LAK on r2SCAN geometries gives a-InGaZnO (In:Ga:Zn = 2:1:1) (non-defective) (remark: such values missed their lab check; a learned potential made the glass) an average magnitude of the ¹⁷O quadrupole coupling constant C_Q (mean of 7 melt-quenched structures) of 3.31 MHz, a ¹⁷O NMR quadrupolar coupling C_Q (mean absolute value, minimum over 7 melt-quench models) of 3.11 MHz, a mean absolute ¹⁷O quadrupolar coupling constant C_Q (maximum of 7 quenched samples) of 3.53 MHz, a scatter (1σ) of the mean size of the quadrupole coupling C_Q of ¹⁷O (over 7 quenched samples) of 0.17 MHz, a mean size of the quadrupole coupling C_Q of ⁶⁷Zn (mean over 7 quenched samples) of 23.0 MHz and a mean size of the quadrupole coupling C_Q of ⁶⁷Zn (lowest of 7 quenched samples) of 20.3 MHz.

GGA-PBEsol predicts that the copper interstitial in zinc-blende AsGa (defect charge of +1) (remark: rough, as it relaxed to another structure than r2SCAN's; that move may be an artifact of one k-point) has a Cu–As distance to the 4 nearest As neighbors of 2.51 Å and a Cu–Ga distance to the 6 nearest Ga neighbors of 2.88 Å.

PBEsol ΔSCF on r2SCAN+rVV10 geometries predicts that a surface Ga atom (bonded to 3 N, and to Cl of the adsorbate; 0.1 Å above the adsorbate-free surface's top heavy atom) beside reacted BCl3 (split into BCl2 (on N) and Cl (on Ga)) on bare GaN(10-10) (coverage 1.01 per nm²) (remark: its lab check passed, but had no case like this; other products may be lower) has a XPS chemical shift of Ga 2p3/2 from the substrate component of -0.03 eV.

r²SCAN predicts that Mn at the symmetric (10-11)[1-210] tilt GB in Ru (hcp) (replacing Ru, 1.52 solute atoms per nm²) has a min. Mn-Ru interatomic distance, d_min of 2.51 Å, a Mn solute Bader net charge of 0.66 e and an additional expansion perpendicular to the boundary plane vs. the clean boundary of -0.01 Å.

optB88-vdW//rev-vdW-DF2 gives SiBrCl₂* → SiBrCl* + Cl* on the Si-terminated C54-TiSi₂(111) surface (remark: not checked against measurements) a reaction energy with each species adsorbed separately of 0.13 eV.

r2SCAN+rVV10 gives an F atom (bonded to Si, and to Ti of the surface; one of 4 alike) of intact adsorbed SiF4 on bare TiN(100) (coverage 0.86 per nm²) a r(F-Si) of 1.68 Å, an interatomic distance of the F-Ti bond (adsorbate to substrate) of 2.31 Å and a height along the surface normal, measured from the adsorbate-free slab's topmost heavy atom of 2.1 Å.

binary-encounter-Bethe (BEB) theory on Hartree-Fock orbitals with an ωB97M-V threshold predicts that gaseous EtCpH (name: 1-ethylcyclopentadiene) has a total electron ionization (EI) cross-section maximum of 16.5 Å².

transition-state theory on RPBE//r2SCAN+rVV10 predicts that the reaction PH3(g) → PH2* + H* (dissociative adsorption) at the two atoms of one dimer (bare Si and bare Si) on clean Si(001)-(2×1) surface with a nearby As atom in the nearest equivalent top site without a bond to the reaction site (surface cell area 2.36 nm²) (remark: r2SCAN+rVV10 missed its lab check on barriers; the adsorbed state is at another site) has a log10 of the rate coefficient in s⁻¹ for crossing the barrier out of the adsorbed state at 400 °C of 7.8, a log10 of the rate coefficient in s⁻¹ for crossing the barrier out of the adsorbed state at 600 °C of 8.9, a log10 of the rate coefficient in s⁻¹ for crossing the barrier out of the adsorbed state at 800 °C of 9.6 and a log10 of the rate coefficient in s⁻¹ for crossing the barrier out of the adsorbed state at 1000 °C of 10.0.

ωB97M-V//PBE0-D3(BJ) predicts that the gas-phase reaction WOF → WF + O (remark: not checked against measurements) has a heat of reaction, ΔH, at 298 K of 730.7 kJ/mol.

HSE06 (partly with r2SCAN force constants) + T-matrix and Boltzmann transport gives As on Zn's site in wurtzite ZnO (P63mc) (charge +1, no free-carrier scattering, 1e20 defects/cm³, 300 K, relaxation-time approximation) (remark: the same calculation in r2SCAN missed its lab check on dopants that give free carriers; the defect's scattering is probably a little low) a phonon frequency at 50% cumulative lattice thermal conductivity of 1.7 THz and a phonon mean free path Λ corresponding to a normalized cumulative thermal conductivity of 50% of 96 nm.

rev-vdW-DF2//r2SCAN+rVV10 gives the reaction Zr(NMe2)4 → Zr(NMe2)3* + NMe2* (Zr(NMe2)4 = tetrakis(dimethylamido)zirconium) at a full inhibitor layer of acetylacetone (enol) (bound by Hacac → C5H7O2* + ½ H2; 2.7 per nm²), less one molecule per cell, on pristine Cu(111) (1.48 nm² surface unit cell) (remark: not checked against measurements; the inhibitors move aside, over an unknown barrier) an apparent barrier (transition state vs. separated reactants) of -0.09 eV, an activation energy Ea referenced to the adsorbed state of 0.48 eV, a transition-state energy difference between the inhibited and uninhibited surfaces (inhibited − uninhibited, each at its best site) of 0.77 eV and an E(adsorbed products) − E(separated reactants) of -0.28 eV.

r²SCAN predicts that a near-interface O vacancy in interface model 2 of SiO₂ on Si(001) (located in Si, interface 1 at a distance of 0.8 Å) (remark: one site in one model; shallow levels aren't counted) has an equilibrium charge state for any Fermi level position in the Si gap of 0.00 e.

RPBE on rescaled r2SCAN geometries predicts that the Ti-Ti pair (Ti on Al's site) in Al (Fm-3m) (108-site supercell, 3.85 Å apart, on lattice sites 3.99 Å apart, sharing 4 host neighbours) (remark: the same calculation in r2SCAN missed its lab check on indium's pairs in Cu and Ag; takes r2SCAN's k-mesh correction, which is too large for this functional) has a pair binding energy (positive when binding is favorable) of 0.123 eV.

r2SCAN+rVV10//rev-vdW-DF2 gives the reaction Rh(CH2CHCH2)3(g) + 51/2 H2O2(g) → Rh(s) + 9 CO2(g) + 33 H2O(g) (remark: this method missed its lab check, putting depositions too far uphill) a reaction energy without zero-point or thermal corrections of -83.14 eV, a reaction free energy ΔG(T = 200 °C, pi = 1 bar for each gas) of -93.58 eV, a reaction free energy ΔG(T = 300 °C, pi = 1 bar for each gas) of -95.65 eV and a reaction free energy ΔG(T = 400 °C, pi = 1 bar for each gas) of -97.66 eV.

B2GP-PLYP-D3(BJ)//ωB97X-D3(BJ) predicts that the reaction HCN(g) + e⁻ → CH⁺(g) + N(g) + 2e⁻ (parent molecule: hydrogen cyanide) (remark: this method's mean absolute error is over its lab check's limit) has a thermodynamic threshold (T = 0 K) of 20.39 eV.

RPBE//rev-vdW-DF2 gives H2 adsorbed on Ir(111) precovered with 5.8 O per nm² (1.03 nm² cell) (remark: the same calculation in rev-vdW-DF2 missed its lab check on clean surfaces; a stray imaginary mode, so a lower structure may lie near; an adsorbed state may be short-lived; only a state on top of the layer, and a chemisorbed one may have been missed) a surface binding energy of the adsorbate, Eb (negative if bound) of 0.15 eV.

HISS predicts that interstitial H near the interface of amorphous HfO2 on amorphous SiO2 (0.8 Å into the amorphous SiO2 from interface 1, bonded to 1 O at charge +1, bonded to 1 Hf at charge -1) (remark: one site in one model; a metastable level in HSE06; the H stays a proton, with its electrons on the stack's own atoms; not converged with the cell's size; the same calculation in HSE06 missed its lab check) has a thermodynamic transition level ε(+1/0) relative to the valence band maximum of amorphous HfO₂ of 5.63 eV.

RPBE-D3//r2SCAN+rVV10 predicts that SiHCl₃ adsorbate on OH/NH-terminated β-Si₃N₄(0001) (6.0 OH nm⁻², 6.0 NH nm⁻²) (associative (non-dissociative) adsorption at 0.67 nm⁻²) (remark: not checked against measurements; the surface is metastable, as it has a lower form) has an adsorption energy, negative when adsorption is favourable of -0.42 eV.

r2SCAN+rVV10 predicts that a full inhibitor layer of ethanol (bound by EtOH + OH* → C2H5O* + H2O) on amorphous Ta2O5 with 4.7 OH per nm² (1.27 nm² cell, 4.7 molecules per nm²) (remark: one patch of a glass that a learned potential made; the slab has a lower form) has a ⟨d(O–Ta)⟩ for bonds to the surface of 2.02 Å, a mean Bader charge of the largest adsorbed fragment of a molecule of -0.59 e and a change in the cell's dipole moment from the uninhibited surface (positive if its positive end points outward) of 0.45 e Å.

r2SCAN-D4//ωB97X-D3(BJ) predicts that dissociative electron attachment to gas-phase SF₆ yielding SF₅⁻ + F (remark: not checked against measurements) has a thermodynamic threshold (T = 0 K) of 0.30 eV.

ωB97M-V/C-PCM//B3LYP-D4 with no outer waters gives the aqueous-phase ligand exchange equilibrium [Cr(H₂O)₆]³⁺ + C₃H₄N₂ ⇄ [Cr(C₃H₄N₂)(H₂O)₅]³⁺ + H₂O (ligand, in any protonation state: imidazole) (remark: the same calculation in ωB97M-V/SMD missed its lab check) a log stability constant (log₁₀ K) at 25 °C of 10.2.

HSE gives a titanium substitutional on hafnium in HfO₂ (Pca2₁) (net magnetization 1 μB (q = -1), 2 μB (q = -2)) (remark: such values missed their lab check) a FWHM at 0 K of the luminescence from hole capture by a centre of charge -2 of 0.57 eV.

PBE0-D3(BJ)/SMD//B3LYP-D4 with no outer waters gives the aqueous conversion of [Au(C2O4)(H2O)2]⁺ (square planar, singlet, ligand bound by 2 carboxyl O) to [Au(C2HO4)(OH)(H2O)2]⁺ (square planar, singlet, ligand bound by 1 carboxyl O, protonated at carboxyl O) (balanced by liquid water; ligand, in any protonation state: oxalate) (remark: not checked against measurements) a standard free energy change ΔG° at 25 °C of 15.8 kJ/mol.

LAK on r2SCAN geometries predicts that an H atom (neighbours In at 1.78 Å (which has 5 O), In at 2.16 Å (4 O); nearest O at 2.42 and 2.60 Å; H at 2.09 Å) at an O vacancy holding two H (charge 0; as two H on metals; the missing O was bonded to 4 In; nearest metals In at 1.8 Å, In at 2.4 Å, In at 2.5 Å, In at 3.1 Å and In at 3.7 Å) in In₂O₃ (amorphous) (remark: such values missed their lab check, which had only other elements; a learned potential made the glass) has a ²H quadrupole coupling constant C_Q of 0.054 MHz and a quadrupolar asymmetry of 0.16.